Calculated properties

1. O vacancy with 2 N in place of 2 O beside it near the interface of amorphous Al2O3 on amorphous SiO2, a-Al2O3 side of interface 1, d = 1.2 Å: HSE06 (remark: one site in one model; this method missed its lab check) isotropic Al-27 hyperfine coupling of the atom with the most spin (charge state -1) 657.9 MHz